Computed values

At the DFT (PBEsol) level, rock-salt TiN (+0.8% uniaxial strain along [111]) shows a unit-cell parameter a of 4.212 Å, a density of 5.501 g/cm3, a ⟨d<sub>NN</sub>⟩ of 2.106 Å, a d<sub>min</sub>(Ti–first shell) of 2.106 Å, a maximum distance from Ti to its first-shell neighbors of 2.106 Å and a mean lateral strain ε<sub>lat</sub> of -0.202 %. When unstrained TiN (cubic, Fm-3m) is measured, the density is 5.4 g/cm³ (293 K). When unstrained TiN (rock-salt, Fm-3m) is measured, a = 4.242 Å (relaxed). According to PBEsol+SOC, tetragonal TeSe in P4/mmm has a mean atomic volume of 26.5 Å3/atom. According to r2SCAN meta-GGA, hexagonal Cs<sub>3</sub>MnFe<sub>2</sub>F<sub>9</sub> in P6<sub>3</sub>/mmc has a magnetic moment of 0.00 μ_B/atom. According to DFT (PBEsol), Ag2HgSnSe4 in I-42m has a density of 6.447 g/cm3, a ⟨d<sub>NN</sub>⟩ of 2.595 Å, a unit-cell parameter a of 6.014 Å, a lattice parameter c of 12.12 Å and a mean Ag-site bond distance (CN = 4) of 2.591 Å. In the lab, Ag2HgSnSe4 (orthorhombic, Pmn21) shows a density of 6.523 g/cm³ (calculated from X-ray cell). According to rev-vdW-DF2, trigonal Ga<sub>2</sub>Ge<sub>2</sub>Te<sub>5</sub> in P-3m1 has a D(E) averaged from about 0.2 eV below to about 0.2 eV above E<sub>F</sub> of 0.384 states/eV per atom. According to DFT (PBE), rhombohedral Mn<sub>2</sub>SSe in R-3m (+3% biaxial strain in the (0001) plane) has a highest spin magnetic moment among all atomic sites of 4.160 μ_B, an energy relative to the unstrained structure of 12.40 meV per atom and an average in-plane stress (tensile positive) of 3.603 GPa. At the r2SCAN meta-GGA level, monoclinic NbVSe<sub>5</sub> in Cm shows a magnetic moment of 0.13 μ_B/atom. At the DFT-LDA level, orthorhombic ZnAuAg<sub>2</sub> in Pmm2 shows a D(E) averaged from about 0.2 eV below to about 0.2 eV above E<sub>F</sub> of 0.276 states/eV per atom. According to r2SCAN meta-GGA, rhombohedral GaAl<sub>3</sub>O<sub>6</sub> in R3 (+1.5% biaxial strain in the (0001) plane) (remark: without LO-TO splitting) has a highest phonon wavenumber at q = 0 (without LO–TO splitting) of 723 1/cm. At the DFT (PBE) level, monoclinic InGaS<sub>3</sub> in C2/m (-2% biaxial strain in the (100) plane) shows a mean atomic volume of 23.0 Å3/atom. According to DFT (PBEsol), EuZnSi in Immm (+0.8% biaxial strain in the (100) plane) has a D(E) averaged from about 0.2 eV below to about 0.2 eV above E<sub>F</sub> of 1.736 states/eV per atom, a spin polarization near E<sub>F</sub> of 90.74 % and a highest spin magnetic moment among all atomic sites of 6.504 μ_B. According to MACE-MPA-0 (machine-learned potential), ScInSi2O7 in C2/m has a mean atomic volume of 12.2 Å3/atom. At the RPBE level, cubic perovskite SrTaO3 in Pm-3m shows a calculated band gap of 0.00 eV. According to DFT (PBEsol), tetragonal Sr<sub>2</sub>PbNbO<sub>6</sub> in P4mm has a D(E) averaged from about 0.2 eV below to about 0.2 eV above E<sub>F</sub> of 0.125 states/eV per atom. According to DFT (PBE), ZnTe in P63mc (remark: doubtful) has a static dielectric constant of 11.8. In the lab, ZnTe (zincblende, F-43m) shows a static permittivity of 10.4. According to MACE-MPA-0 (machine-learned potential), orthorhombic Ag<sub>3</sub>Zn<sub>3</sub>Ga<sub>2</sub> in Amm2 has a formation enthalpy of -0.02 eV atom⁻¹.